Simulation summary

| Compound | Space group | Theory | Result |
|---|---|---|---|
| Sr₁₁P₆O₂ | C2, no. 5 | r2SCAN | magnetic moment per atom 0.0 μ_B/atom |
| ordered Hf₀.₅Zr₀.₅O₂ | P-1, no. 2 | r2SCAN | bulk modulus B 198 GPa |